According to MACE-MPA-0 (machine-learned potential), AlB2-type ScZn₂ has a V/N of 17.5 Å3/atom.